Relaxed structures from a DFT study of F at the coincidence interface of Ir(111) with N-terminated WC-type TaN(0001)

They can include metastable forms and reference structures, such as a clean host or a free molecule. Learned potentials proposed many of the starting structures, and made any amorphous part.

A periodic cell (FIr92N52Ta39), relaxed in r2SCAN with the first 42 atoms held:
184
Lattice="10.8748 0 0 -5.4374 9.4178 0 -0.4424 0.3898 22.8331" pbc="T T T"
Ta 2.518 2.429 19.241
Ta 5.437 3.144 19.211
Ta 8.373 3.817 19.227
Ta 0.431 4.548 19.25
Ta 3.359 5.335 19.235
Ta 6.307 6.026 19.199
Ta -1.634 6.714 19.235
Ta -3.7 8.926 19.242
Ta 7.546 0.942 19.285
Ta -0.363 1.655 19.287
Ta 1.271 7.481 19.29
Ta 4.24 8.224 19.278
Ta -0.823 9.672 19.267
N 5.052 4.891 20.339
N -2.933 5.482 20.339
N 4.171 2.059 20.404
N 7.041 2.669 20.366
N -0.926 3.288 20.415
N 2.119 4.188 20.413
N -0.013 6.172 20.416
N 3.01 7.044 20.401
N 6.004 7.678 20.366
N -2.02 8.349 20.378
N 9.274 0.473 20.512
N 1.413 1.151 20.454
N 0.789 9.212 20.477
Ir 5.238 0.463 22.201
Ir -0.283 5.341 22.249
Ir -0.427 0.524 22.306
Ir 2.227 0.54 22.324
Ir 7.886 0.484 22.339
Ir 3.841 2.701 22.312
Ir 6.597 2.845 22.31
Ir -1.568 2.986 22.341
Ir 2.414 5.045 22.276
Ir 5.122 5.132 22.324
Ir -3.023 5.276 22.327
Ir 3.671 7.456 22.255
Ir -4.503 7.576 22.338
Ir -1.763 7.695 22.265
Ir 1.035 7.58 22.386
Ir 1.052 2.857 22.463
Ir -1.24 8.763 1.644
Ir 0.123 1.706 1.724
Ir 2.866 1.664 1.713
Ir 5.608 1.665 1.658
Ir 8.32 1.716 1.677
Ir 4.226 4.006 1.671
Ir 6.941 4.048 1.653
Ir -1.221 4.099 1.684
Ir 1.495 4.064 1.706
Ir -2.604 6.424 1.666
Ir 0.117 6.426 1.678
Ir 2.844 6.364 1.667
Ir 5.541 6.373 1.671
Ir -3.994 8.744 1.691
Ir 4.205 8.74 1.688
Ir 1.507 8.754 1.68
Ir 1.498 0.919 3.922
Ir 4.228 0.904 3.881
Ir 6.937 0.914 3.883
Ir 9.644 0.923 3.905
Ir 2.867 3.247 3.887
Ir 0.131 3.287 3.906
Ir 5.581 3.256 3.879
Ir 8.289 3.278 3.885
Ir -1.231 5.642 3.891
Ir 1.502 5.611 3.919
Ir 4.212 5.604 3.898
Ir 6.926 5.62 3.885
Ir -2.58 7.982 3.89
Ir 0.148 7.985 3.915
Ir 2.86 7.982 3.896
Ir 5.56 7.966 3.903
Ir 0.139 0.142 6.103
Ir 2.87 0.141 6.112
Ir 5.594 0.122 6.127
Ir 8.293 0.116 6.116
Ir -1.224 2.499 6.121
Ir 1.496 2.499 6.131
Ir 4.229 2.488 6.129
Ir 6.944 2.481 6.115
Ir 2.855 4.843 6.129
Ir 5.581 4.832 6.128
Ir -2.577 4.853 6.125
Ir 0.139 4.859 6.127
Ir -3.937 7.203 6.109
Ir -1.21 7.208 6.11
Ir 1.5 7.192 6.131
Ir 4.214 7.192 6.11
Ir 6.949 4.011 8.249
Ir 0.077 1.743 8.332
Ir 2.863 1.736 8.336
Ir 8.277 1.685 8.337
Ir 0.157 6.438 8.347
Ir 5.59 6.372 8.327
Ir -2.535 6.463 8.335
Ir -3.926 8.801 8.293
Ir -1.166 8.81 8.346
Ir 4.23 8.751 8.315
Ir 5.624 1.687 8.361
Ir 4.209 4.028 8.355
Ir -1.239 4.12 8.358
Ir 1.464 4.087 8.364
Ir 2.856 6.377 8.368
Ir 1.51 8.729 8.445
F 7.062 3.78 10.31
Ir 1.431 0.986 10.449
Ir -2.516 8.147 10.444
Ir 9.586 0.863 10.475
Ir 4.238 1.115 10.498
Ir -0.103 3.286 10.519
Ir 2.678 3.361 10.51
Ir 4.376 5.457 10.521
Ir -1.034 5.893 10.52
Ir 2.988 7.836 10.492
Ir 5.648 7.972 10.454
Ir 7.074 5.841 10.585
Ir 6.906 0.735 10.668
N -0.035 6.234 12.236
N 4.232 1.885 12.311
N 7.054 2.485 12.336
N -0.869 3.329 12.322
N 2.139 4.05 12.295
N 4.987 4.785 12.3
N -2.923 5.465 12.328
N 2.887 7.07 12.314
N 0.865 9.182 12.314
N 9.273 0.481 12.408
N 1.286 1.126 12.419
N 5.836 7.795 12.426
N -2.144 8.385 12.381
Ta 0.44 4.55 13.424
Ta 3.342 5.329 13.444
Ta 1.208 7.45 13.439
Ta 7.546 0.932 13.494
Ta -0.385 1.693 13.519
Ta 2.547 2.388 13.483
Ta 5.462 3.116 13.454
Ta 8.339 3.784 13.47
Ta 6.265 5.995 13.463
Ta -1.671 6.685 13.465
Ta 4.171 8.18 13.528
Ta -0.833 9.607 13.457
Ta -3.74 8.893 13.56
N 2.11 4.091 14.943
N 5.035 4.822 14.949
N 0.011 6.234 14.937
N 9.217 0.46 15.01
N 1.279 1.193 15.002
N 4.198 1.908 14.955
N 7.121 2.617 14.982
N -0.817 3.343 14.968
N -2.914 5.51 14.957
N 2.929 6.981 14.967
N 5.864 7.699 14.995
N -2.072 8.416 14.986
N 0.833 9.14 14.97
Ta 5.45 3.116 16.348
Ta 3.355 5.297 16.349
Ta 7.543 0.937 16.393
Ta -0.396 1.668 16.395
Ta 2.528 2.401 16.368
Ta 8.383 3.83 16.356
Ta 0.433 4.562 16.351
Ta 6.289 6.013 16.351
Ta -1.653 6.73 16.356
Ta 1.266 7.46 16.366
Ta 4.195 8.189 16.39
Ta -3.74 8.914 16.388
Ta -0.819 9.636 16.369
N 5.024 4.82 17.732
N -2.904 5.524 17.737
N 9.231 0.459 17.814
N 1.286 1.194 17.781
N 4.199 1.921 17.764
N 7.124 2.619 17.76
N -0.818 3.351 17.769
N 2.095 4.1 17.755
N 0.024 6.254 17.771
N 2.929 6.993 17.776
N 5.88 7.712 17.763
N -2.052 8.436 17.764
N 0.853 9.155 17.806

A periodic cell (FIr93N52Ta39), relaxed in r2SCAN with the first 42 atoms held:
185
Lattice="10.8748 0 0 -5.4374 9.4178 0 -0.4424 0.3898 22.8331" pbc="T T T"
Ta 2.518 2.429 19.241
Ta 5.437 3.144 19.211
Ta 8.373 3.817 19.227
Ta 0.431 4.548 19.25
Ta 3.359 5.335 19.235
Ta 6.307 6.026 19.199
Ta -1.634 6.714 19.235
Ta -3.7 8.926 19.242
Ta 7.546 0.942 19.285
Ta -0.363 1.655 19.287
Ta 1.271 7.481 19.29
Ta 4.24 8.224 19.278
Ta -0.823 9.672 19.267
N 5.052 4.891 20.339
N -2.933 5.482 20.339
N 4.171 2.059 20.404
N 7.041 2.669 20.366
N -0.926 3.288 20.415
N 2.119 4.188 20.413
N -0.013 6.172 20.416
N 3.01 7.044 20.401
N 6.004 7.678 20.366
N -2.02 8.349 20.378
N 9.274 0.473 20.512
N 1.413 1.151 20.454
N 0.789 9.212 20.477
Ir 5.238 0.463 22.201
Ir -0.283 5.341 22.249
Ir -0.427 0.524 22.306
Ir 2.227 0.54 22.324
Ir 7.886 0.484 22.339
Ir 3.841 2.701 22.312
Ir 6.597 2.845 22.31
Ir -1.568 2.986 22.341
Ir 2.414 5.045 22.276
Ir 5.122 5.132 22.324
Ir -3.023 5.276 22.327
Ir 3.671 7.456 22.255
Ir -4.503 7.576 22.338
Ir -1.763 7.695 22.265
Ir 1.035 7.58 22.386
Ir 1.052 2.857 22.463
Ir -1.251 8.748 1.638
Ir 2.856 1.645 1.708
Ir 0.11 1.691 1.715
Ir 5.598 1.651 1.655
Ir 8.311 1.703 1.674
Ir 1.477 4.041 1.7
Ir 4.215 3.987 1.663
Ir 6.934 4.033 1.653
Ir -1.232 4.075 1.677
Ir 2.834 6.34 1.661
Ir -2.613 6.407 1.665
Ir 0.098 6.404 1.674
Ir 5.533 6.358 1.663
Ir -4.003 8.729 1.688
Ir 1.498 8.745 1.676
Ir 4.197 8.723 1.681
Ir 1.477 0.89 3.906
Ir 4.21 0.874 3.875
Ir 6.917 0.874 3.881
Ir 9.626 0.891 3.899
Ir 2.85 3.221 3.875
Ir 5.561 3.227 3.87
Ir 8.264 3.244 3.895
Ir 0.121 3.254 3.916
Ir -1.253 5.608 3.897
Ir 1.483 5.584 3.893
Ir 4.192 5.573 3.885
Ir 6.904 5.592 3.881
Ir 0.134 7.941 3.882
Ir 2.846 7.939 3.873
Ir 5.543 7.936 3.895
Ir -2.593 7.952 3.886
Ir 4.192 2.44 6.118
Ir 6.914 2.45 6.104
Ir -1.251 2.461 6.11
Ir 1.463 2.459 6.118
Ir -2.616 4.808 6.117
Ir 0.104 4.818 6.114
Ir 2.825 4.792 6.121
Ir 5.544 4.79 6.115
Ir 1.487 7.147 6.111
Ir 4.203 7.142 6.099
Ir -3.957 7.158 6.1
Ir -1.239 7.174 6.115
Ir -5.319 9.516 6.095
Ir -2.601 9.517 6.105
Ir 0.138 9.506 6.094
Ir 2.848 9.502 6.104
Ir -1.185 8.76 8.231
Ir 5.554 1.633 8.306
Ir 8.229 1.646 8.32
Ir 0.059 1.676 8.317
Ir 2.803 1.671 8.329
Ir 4.153 3.949 8.349
Ir 6.877 4.005 8.323
Ir 2.838 6.311 8.332
Ir 5.582 6.338 8.312
Ir -2.552 6.418 8.325
Ir 0.141 6.376 8.327
Ir 1.516 8.639 8.345
Ir 4.208 8.682 8.302
Ir -3.95 8.76 8.303
Ir 1.41 4.032 8.357
Ir -1.309 4.062 8.364
F -0.823 9.122 10.327
Ir 6.906 0.619 10.525
Ir 9.527 0.795 10.469
Ir 1.382 0.945 10.453
Ir -0.136 3.234 10.498
Ir 2.608 3.352 10.525
Ir 4.417 5.398 10.527
Ir 7.14 5.641 10.52
Ir -1.011 5.868 10.524
Ir 2.957 7.73 10.465
Ir 5.632 7.905 10.457
Ir -2.629 8.03 10.495
Ir 5.168 2.782 10.611
Ir 7.921 3.088 10.551
N -0.005 6.279 12.232
N 4.335 1.978 12.261
N 2.147 4.074 12.304
N 2.925 7.112 12.332
N 0.902 9.264 12.295
N 9.308 0.533 12.434
N 1.296 1.185 12.41
N 7.222 2.683 12.366
N -0.712 3.312 12.383
N 5.015 4.912 12.357
N -2.945 5.559 12.362
N 5.824 7.791 12.434
N -2.113 8.453 12.374
Ta 4.642 0.253 13.445
Ta 2.6 2.413 13.448
Ta 0.467 4.622 13.446
Ta 1.23 7.511 13.435
Ta 7.569 0.978 13.512
Ta 5.493 3.174 13.483
Ta 8.431 3.877 13.499
Ta 3.343 5.354 13.457
Ta 6.289 6.051 13.514
Ta -1.643 6.75 13.468
Ta 4.177 8.227 13.547
Ta -3.72 8.924 13.531
Ta -0.36 1.701 13.571
N 4.222 1.941 14.945
N 2.128 4.116 14.945
N 0.028 6.276 14.947
N 9.224 0.485 15.023
N 1.304 1.208 15.002
N 7.141 2.654 14.978
N -0.802 3.381 14.992
N 5.045 4.841 14.964
N -2.889 5.542 14.976
N 2.94 7.008 14.974
N 5.883 7.727 15.006
N -2.059 8.443 14.981
N 0.858 9.176 14.963
Ta 7.554 0.96 16.394
Ta -0.382 1.688 16.408
Ta 2.543 2.419 16.362
Ta 5.463 3.139 16.358
Ta 8.398 3.856 16.371
Ta 0.448 4.586 16.359
Ta 3.365 5.316 16.357
Ta 6.303 6.035 16.365
Ta -1.638 6.758 16.36
Ta 1.277 7.485 16.367
Ta 4.205 8.209 16.398
Ta -3.725 8.934 16.384
Ta -0.805 9.658 16.36
N 5.031 4.834 17.738
N -2.893 5.543 17.742
N 9.237 0.473 17.817
N 1.297 1.207 17.78
N 4.205 1.932 17.761
N 7.133 2.632 17.763
N -0.807 3.365 17.775
N 2.106 4.109 17.756
N 0.032 6.27 17.774
N 2.936 7.007 17.779
N 5.89 7.729 17.766
N -2.043 8.454 17.762
N 0.859 9.171 17.804

A periodic cell (FIr92N52Ta39), relaxed in r2SCAN with the first 42 atoms held:
184
Lattice="10.8748 0 0 -5.4374 9.4178 0 -0.4424 0.3898 22.8331" pbc="T T T"
Ta 2.518 2.429 19.241
Ta 5.437 3.144 19.211
Ta 8.373 3.817 19.227
Ta 0.431 4.548 19.25
Ta 3.359 5.335 19.235
Ta 6.307 6.026 19.199
Ta -1.634 6.714 19.235
Ta -3.7 8.926 19.242
Ta 7.546 0.942 19.285
Ta -0.363 1.655 19.287
Ta 1.271 7.481 19.29
Ta 4.24 8.224 19.278
Ta -0.823 9.672 19.267
N 5.052 4.891 20.339
N -2.933 5.482 20.339
N 4.171 2.059 20.404
N 7.041 2.669 20.366
N -0.926 3.288 20.415
N 2.119 4.188 20.413
N -0.013 6.172 20.416
N 3.01 7.044 20.401
N 6.004 7.678 20.366
N -2.02 8.349 20.378
N 9.274 0.473 20.512
N 1.413 1.151 20.454
N 0.789 9.212 20.477
Ir 5.238 0.463 22.201
Ir -0.283 5.341 22.249
Ir -0.427 0.524 22.306
Ir 2.227 0.54 22.324
Ir 7.886 0.484 22.339
Ir 3.841 2.701 22.312
Ir 6.597 2.845 22.31
Ir -1.568 2.986 22.341
Ir 2.414 5.045 22.276
Ir 5.122 5.132 22.324
Ir -3.023 5.276 22.327
Ir 3.671 7.456 22.255
Ir -4.503 7.576 22.338
Ir -1.763 7.695 22.265
Ir 1.035 7.58 22.386
Ir 1.052 2.857 22.463
Ir -1.243 8.75 1.643
Ir 0.121 1.692 1.721
Ir 2.864 1.651 1.709
Ir 5.607 1.656 1.66
Ir 8.316 1.708 1.677
Ir 1.49 4.046 1.704
Ir 4.229 3.99 1.671
Ir 6.944 4.035 1.652
Ir -1.225 4.085 1.685
Ir 2.84 6.346 1.668
Ir -2.608 6.408 1.669
Ir 0.109 6.41 1.678
Ir 5.542 6.36 1.669
Ir -3.995 8.733 1.689
Ir 1.505 8.747 1.68
Ir 4.204 8.728 1.685
Ir 1.492 0.897 3.919
Ir 4.226 0.88 3.871
Ir 6.936 0.884 3.886
Ir 9.642 0.896 3.907
Ir 2.862 3.228 3.881
Ir 5.576 3.229 3.897
Ir 8.294 3.247 3.902
Ir 0.132 3.264 3.905
Ir -1.234 5.613 3.903
Ir 1.501 5.59 3.911
Ir 4.205 5.582 3.888
Ir 6.923 5.599 3.897
Ir 2.857 7.947 3.878
Ir 5.555 7.943 3.895
Ir -2.578 7.959 3.881
Ir 0.149 7.959 3.908
Ir 0.143 0.11 6.108
Ir 2.863 0.111 6.098
Ir -1.224 2.465 6.132
Ir 1.486 2.467 6.135
Ir 4.221 2.46 6.12
Ir 6.942 2.455 6.121
Ir -2.581 4.807 6.13
Ir 0.135 4.819 6.131
Ir 2.847 4.811 6.13
Ir 5.578 4.799 6.105
Ir -3.937 7.163 6.095
Ir -1.219 7.175 6.109
Ir 1.495 7.165 6.125
Ir 4.216 7.156 6.108
Ir 0.153 9.517 6.126
Ir 2.861 9.508 6.12
Ir 8.266 1.645 8.349
Ir 2.861 1.702 8.292
Ir 5.598 1.662 8.344
Ir 4.194 3.99 8.348
Ir 6.908 4.012 8.336
Ir 2.844 6.335 8.35
Ir 5.59 6.33 8.313
Ir -2.537 6.417 8.322
Ir 0.149 6.392 8.331
Ir -3.94 8.73 8.269
Ir 4.247 8.713 8.314
Ir -1.194 8.778 8.318
Ir 0.13 1.667 8.362
Ir 1.441 4.025 8.39
Ir -1.264 4.059 8.408
Ir 1.506 8.66 8.388
Ir 5.619 7.889 10.441
Ir -2.503 8.027 10.437
Ir 6.882 0.696 10.544
Ir 9.614 0.794 10.476
Ir 4.295 1.089 10.484
Ir 8.004 3.105 10.528
Ir -0.033 3.234 10.536
Ir 2.711 3.353 10.5
Ir 4.401 5.404 10.504
Ir 7.109 5.625 10.511
Ir -1.061 5.886 10.515
Ir 2.991 7.79 10.478
F 2.204 0.582 10.643
N -0.026 6.259 12.232
N 4.238 1.947 12.291
N 7.135 2.693 12.293
N 2.155 4.049 12.289
N 4.999 4.807 12.305
N -2.967 5.552 12.344
N 2.899 7.095 12.315
N 0.877 9.227 12.271
N 9.261 0.528 12.41
N -0.761 3.346 12.369
N 5.852 7.808 12.4
N -2.162 8.373 12.363
N 1.247 1.216 12.539
Ta 4.607 0.23 13.44
Ta 0.459 4.603 13.445
Ta 3.339 5.353 13.44
Ta 1.217 7.493 13.427
Ta 7.525 0.981 13.479
Ta -0.389 1.703 13.534
Ta 2.545 2.401 13.479
Ta 5.466 3.14 13.467
Ta 8.388 3.861 13.483
Ta 6.241 6.03 13.466
Ta -1.647 6.726 13.466
Ta 4.179 8.219 13.524
Ta -3.749 8.972 13.536
N 2.112 4.117 14.946
N 5.03 4.84 14.944
N 0.019 6.269 14.943
N 0.837 9.174 14.948
N 9.208 0.478 15.008
N 4.203 1.925 14.955
N 7.128 2.647 14.957
N -0.816 3.372 14.988
N -2.91 5.533 14.955
N 2.931 7.008 14.962
N 5.859 7.723 14.985
N -2.065 8.446 14.975
N 1.277 1.205 15.076
Ta 5.452 3.133 16.346
Ta 3.356 5.315 16.349
Ta 6.289 6.032 16.349
Ta 7.543 0.955 16.382
Ta -0.397 1.683 16.412
Ta 2.53 2.416 16.378
Ta 8.384 3.851 16.362
Ta 0.436 4.583 16.357
Ta -1.65 6.753 16.355
Ta 1.268 7.482 16.361
Ta 4.193 8.206 16.388
Ta -3.739 8.93 16.39
Ta -0.817 9.654 16.361
N 5.026 4.832 17.731
N -2.903 5.54 17.737
N 9.227 0.469 17.815
N 1.287 1.203 17.79
N 4.202 1.931 17.763
N 7.125 2.629 17.758
N -0.818 3.364 17.774
N 2.098 4.112 17.758
N 0.025 6.269 17.771
N 2.93 7.004 17.775
N 5.881 7.722 17.762
N -2.05 8.449 17.763
N 0.854 9.168 17.802

A slab (FIr93N52Ta39), relaxed in r2SCAN with the first 42 atoms held:
185
Lattice="10.8748 0 0 -5.4374 9.4178 0 0 0 33.91" pbc="T T F"
Ta 2.518 2.429 13.333
Ta 5.437 3.144 13.303
Ta 8.373 3.817 13.319
Ta 0.431 4.548 13.342
Ta 3.359 5.335 13.327
Ta 6.307 6.026 13.291
Ta -1.634 6.714 13.327
Ta -3.7 8.926 13.334
Ta 4.614 0.254 13.359
Ta 7.546 0.942 13.377
Ta -0.363 1.655 13.379
Ta 1.271 7.481 13.382
Ta 4.24 8.224 13.37
N 5.052 4.891 14.431
N -2.933 5.482 14.431
N 1.413 1.151 14.546
N 4.171 2.059 14.496
N 7.041 2.669 14.458
N -0.926 3.288 14.507
N 2.119 4.188 14.505
N -0.013 6.172 14.508
N 3.01 7.044 14.493
N 6.004 7.678 14.458
N -2.02 8.349 14.47
N 9.274 0.473 14.604
N 0.789 9.212 14.569
Ir 5.238 0.463 16.293
Ir -0.283 5.341 16.341
Ir 3.671 7.456 16.347
Ir 2.227 0.54 16.417
Ir 7.886 0.484 16.431
Ir 10.448 0.524 16.398
Ir 3.841 2.701 16.404
Ir 6.597 2.845 16.402
Ir -1.568 2.986 16.433
Ir 2.414 5.045 16.368
Ir 5.122 5.132 16.416
Ir -3.023 5.276 16.419
Ir 6.372 7.576 16.43
Ir -1.763 7.695 16.357
Ir 1.035 7.58 16.478
Ir 1.052 2.857 16.555
N 9.226 0.483 6.527
N 1.279 1.205 6.517
N 4.205 1.928 6.51
N 7.135 2.653 6.512
N -0.811 3.379 6.517
N 2.118 4.103 6.511
N 5.044 4.825 6.499
N -2.903 5.55 6.502
N 0.026 6.276 6.518
N 2.954 7.001 6.521
N 5.879 7.723 6.51
N -2.07 8.447 6.513
N 0.858 9.174 6.527
Ta 4.619 0.231 7.511
Ta 7.551 0.958 7.52
Ta -0.394 1.684 7.52
Ta 2.531 2.405 7.506
Ta 5.458 3.126 7.494
Ta 8.393 3.853 7.498
Ta 0.45 4.579 7.508
Ta 3.373 5.303 7.5
Ta 6.297 6.027 7.487
Ta -1.646 6.752 7.499
Ta 1.284 7.479 7.519
Ta 4.206 8.209 7.516
Ta -3.746 8.929 7.505
N 9.227 0.471 9.108
N 1.277 1.196 9.098
N 4.204 1.915 9.089
N 7.136 2.632 9.09
N -0.809 3.36 9.096
N 2.112 4.094 9.09
N 5.038 4.82 9.076
N -2.897 5.538 9.078
N 0.032 6.268 9.096
N 2.949 7.003 9.1
N 5.878 7.726 9.088
N -2.06 8.442 9.091
N 0.866 9.163 9.107
Ta 5.459 3.126 10.446
Ta 6.299 6.028 10.439
Ta 4.627 0.231 10.468
Ta 7.555 0.95 10.48
Ta -0.391 1.675 10.481
Ta 2.531 2.406 10.462
Ta 8.392 3.844 10.452
Ta 0.442 4.574 10.464
Ta 3.365 5.307 10.454
Ta -1.644 6.749 10.454
Ta 1.28 7.477 10.481
Ta 4.209 8.203 10.474
Ta -3.735 8.926 10.46
N 5.034 4.828 11.832
N -2.899 5.535 11.835
N 9.237 0.465 11.908
N 1.288 1.196 11.873
N 4.203 1.928 11.863
N 7.131 2.625 11.857
N -0.815 3.352 11.87
N 2.103 4.104 11.86
N 0.028 6.265 11.88
N 2.942 7.003 11.88
N 5.889 7.721 11.854
N -2.052 8.447 11.861
N 0.861 9.167 11.909
Ir 2.422 2.053 18.637
Ir 5.156 2.051 18.585
Ir 7.868 2.091 18.605
Ir 1.046 4.442 18.622
Ir 3.783 4.392 18.592
Ir 6.496 4.429 18.587
Ir -1.669 4.474 18.61
Ir 2.399 6.744 18.59
Ir -3.052 6.805 18.592
Ir -0.339 6.806 18.604
Ir 5.098 6.756 18.591
Ir -4.439 9.128 18.623
Ir -1.694 9.149 18.571
Ir 1.054 9.142 18.602
Ir 3.757 9.118 18.611
Ir -0.322 2.085 18.654
Ir 1.048 1.29 20.848
Ir 3.767 1.276 20.811
Ir 6.479 1.28 20.813
Ir 9.195 1.285 20.832
Ir 2.41 3.633 20.813
Ir 5.128 3.634 20.813
Ir 7.841 3.643 20.811
Ir -0.312 3.658 20.836
Ir -1.682 6.007 20.829
Ir 1.047 5.994 20.828
Ir 3.758 5.986 20.811
Ir 6.477 5.995 20.81
Ir 2.396 8.347 20.809
Ir 5.105 8.346 20.828
Ir -3.034 8.351 20.828
Ir -0.316 8.353 20.831
Ir 5.128 0.495 23.04
Ir 7.842 0.495 23.043
Ir 3.77 2.861 23.037
Ir 6.482 2.857 23.045
Ir 2.392 5.215 23.041
Ir 5.12 5.205 23.043
Ir 3.762 7.56 23.034
Ir 6.482 7.558 23.047
Ir 2.412 0.511 23.063
Ir 10.561 0.496 23.072
Ir 1.052 2.858 23.067
Ir 9.194 2.856 23.051
Ir -0.316 5.207 23.059
Ir 7.843 5.217 23.052
Ir -1.683 7.578 23.062
Ir 1.039 7.566 23.064
Ir 7.82 2.063 25.23
Ir -1.661 4.426 25.229
Ir -3.024 6.795 25.235
Ir 5.106 6.764 25.229
Ir 3.762 9.13 25.225
Ir -0.286 2.064 25.263
Ir 2.412 2.076 25.275
Ir 5.116 2.074 25.261
Ir 3.762 4.42 25.26
Ir 6.444 4.404 25.266
Ir 1.038 4.468 25.285
Ir -0.316 6.784 25.288
Ir 2.348 6.776 25.277
Ir -1.64 9.115 25.291
Ir 1.01 9.091 25.287
Ir -4.382 9.164 25.264
Ir 3.831 1.292 27.375
Ir 6.438 1.273 27.377
Ir 9.17 1.298 27.409
Ir -0.36 3.639 27.387
Ir 7.848 3.607 27.379
Ir 2.437 3.7 27.372
Ir -1.809 5.919 27.377
Ir 3.729 5.96 27.374
Ir 6.454 6.019 27.379
Ir -3.065 8.311 27.39
Ir 5.113 8.317 27.408
Ir 2.507 8.41 27.378
Ir 1.086 1.31 27.486
F 1.081 1.311 29.431

A slab (FIr92N52Ta39), relaxed in r2SCAN with the first 42 atoms held:
184
Lattice="10.8748 0 0 -5.4374 9.4178 0 0 0 33.91" pbc="T T F"
Ta 2.518 2.429 13.333
Ta 5.437 3.144 13.303
Ta 8.373 3.817 13.319
Ta 0.431 4.548 13.342
Ta 3.359 5.335 13.327
Ta 6.307 6.026 13.291
Ta -1.634 6.714 13.327
Ta -3.7 8.926 13.334
Ta 4.614 0.254 13.359
Ta 7.546 0.942 13.377
Ta -0.363 1.655 13.379
Ta 1.271 7.481 13.382
Ta 4.24 8.224 13.37
N 5.052 4.891 14.431
N -2.933 5.482 14.431
N 1.413 1.151 14.546
N 4.171 2.059 14.496
N 7.041 2.669 14.458
N -0.926 3.288 14.507
N 2.119 4.188 14.505
N -0.013 6.172 14.508
N 3.01 7.044 14.493
N 6.004 7.678 14.458
N -2.02 8.349 14.47
N 9.274 0.473 14.604
N 0.789 9.212 14.569
Ir 5.238 0.463 16.293
Ir -0.283 5.341 16.341
Ir 3.671 7.456 16.347
Ir 2.227 0.54 16.417
Ir 7.886 0.484 16.431
Ir 10.448 0.524 16.398
Ir 3.841 2.701 16.404
Ir 6.597 2.845 16.402
Ir -1.568 2.986 16.433
Ir 2.414 5.045 16.368
Ir 5.122 5.132 16.416
Ir -3.023 5.276 16.419
Ir 6.372 7.576 16.43
Ir -1.763 7.695 16.357
Ir 1.035 7.58 16.478
Ir 1.052 2.857 16.555
N 9.226 0.483 6.527
N 1.279 1.205 6.517
N 4.205 1.928 6.51
N 7.135 2.653 6.512
N -0.811 3.379 6.517
N 2.118 4.103 6.511
N 5.044 4.825 6.499
N -2.903 5.55 6.502
N 0.025 6.277 6.518
N 2.954 7.001 6.521
N 5.879 7.722 6.51
N -2.07 8.447 6.513
N 0.858 9.174 6.527
Ta 4.619 0.231 7.51
Ta 7.551 0.958 7.52
Ta -0.394 1.684 7.52
Ta 2.531 2.405 7.506
Ta 5.458 3.126 7.493
Ta 8.393 3.853 7.498
Ta 0.45 4.579 7.508
Ta 3.373 5.303 7.5
Ta 6.297 6.027 7.486
Ta -1.647 6.752 7.499
Ta 1.284 7.479 7.519
Ta 4.206 8.209 7.516
Ta -3.747 8.929 7.505
N 9.227 0.471 9.108
N 1.277 1.196 9.098
N 4.204 1.915 9.088
N 7.136 2.632 9.09
N -0.809 3.36 9.096
N 2.112 4.094 9.09
N 5.038 4.82 9.075
N -2.897 5.538 9.078
N 0.032 6.267 9.096
N 2.949 7.003 9.1
N 5.878 7.726 9.088
N -2.06 8.442 9.091
N 0.866 9.162 9.107
Ta 5.459 3.126 10.446
Ta 6.299 6.028 10.439
Ta 4.627 0.231 10.468
Ta 7.555 0.95 10.48
Ta -0.391 1.675 10.48
Ta 2.531 2.406 10.462
Ta 8.392 3.844 10.452
Ta 0.442 4.574 10.464
Ta 3.365 5.307 10.454
Ta -1.644 6.749 10.454
Ta 1.28 7.477 10.481
Ta 4.209 8.203 10.474
Ta -3.736 8.926 10.46
N 5.034 4.829 11.832
N -2.899 5.535 11.834
N 9.237 0.465 11.908
N 1.288 1.196 11.873
N 4.203 1.928 11.863
N 7.131 2.625 11.857
N -0.815 3.352 11.87
N 2.103 4.104 11.86
N 0.027 6.265 11.88
N 2.942 7.003 11.88
N 5.889 7.721 11.854
N -2.051 8.447 11.861
N 0.861 9.168 11.909
Ir 2.422 2.053 18.635
Ir 5.157 2.05 18.583
Ir 7.866 2.094 18.604
Ir 1.044 4.444 18.623
Ir 3.782 4.391 18.59
Ir 6.495 4.429 18.579
Ir -1.67 4.476 18.609
Ir 2.4 6.746 18.594
Ir -3.051 6.804 18.589
Ir -0.339 6.806 18.604
Ir 5.099 6.753 18.591
Ir -4.444 9.129 18.622
Ir -1.695 9.148 18.572
Ir 1.055 9.14 18.606
Ir 3.759 9.123 18.618
Ir -0.324 2.08 18.654
Ir 1.045 1.288 20.842
Ir 3.769 1.275 20.807
Ir 6.477 1.277 20.813
Ir 9.191 1.294 20.839
Ir 2.41 3.635 20.808
Ir 5.129 3.634 20.81
Ir 7.842 3.648 20.811
Ir -0.312 3.659 20.827
Ir -1.676 6.009 20.837
Ir 1.047 5.996 20.83
Ir 3.756 5.984 20.81
Ir 6.482 5.994 20.81
Ir -3.033 8.35 20.817
Ir 2.395 8.345 20.821
Ir 5.111 8.337 20.834
Ir -0.316 8.351 20.835
Ir 2.406 0.507 23.044
Ir 5.127 0.493 23.046
Ir 7.84 0.497 23.045
Ir 1.047 2.854 23.049
Ir 3.767 2.86 23.035
Ir 6.481 2.861 23.035
Ir 9.196 2.853 23.042
Ir 2.389 5.214 23.046
Ir 5.124 5.202 23.032
Ir 7.845 5.218 23.045
Ir 3.762 7.555 23.035
Ir 6.48 7.562 23.037
Ir 10.56 0.497 23.082
Ir -0.32 5.21 23.078
Ir -1.681 7.57 23.083
Ir 1.038 7.565 23.087
Ir -0.319 2.077 25.229
Ir 2.422 2.081 25.235
Ir 7.821 2.075 25.236
Ir 5.119 6.758 25.233
Ir -4.387 9.128 25.228
Ir 3.752 9.123 25.23
Ir 5.122 2.074 25.262
Ir 3.766 4.423 25.259
Ir 6.478 4.423 25.256
Ir -1.668 4.458 25.274
Ir 1.031 4.457 25.274
Ir -3.004 6.774 25.279
Ir -0.318 6.782 25.289
Ir 2.366 6.773 25.276
Ir -1.652 9.111 25.279
Ir 1.019 9.108 25.285
F -0.328 6.761 27.29
Ir 1.065 1.299 27.407
Ir 3.805 1.292 27.37
Ir 6.435 1.288 27.371
Ir 9.179 1.3 27.407
Ir -0.316 3.526 27.379
Ir 2.432 3.678 27.366
Ir 7.81 3.68 27.368
Ir 3.743 5.949 27.369
Ir 6.497 5.947 27.367
Ir 5.121 8.322 27.407
Ir -3.138 8.406 27.383
Ir 2.502 8.404 27.384
